First-principles data

- clean Si(001)-2x1, rebonded SB-stepped, reaction C2H4(g) → C2H4* (addition to dangling bonds; one C atom bonds to each site) at two neighbouring rebonded atoms at a step's foot (bare Si and bare Si), surface supercell of 4.73 nm²: HSE06-D3(BJ)//r2SCAN+rVV10 (remark: not checked against measurements; the steps were kept buckled, though a level form with spins is lower in some methods) adsorption energy before reaction (negative if bound) -0.88 eV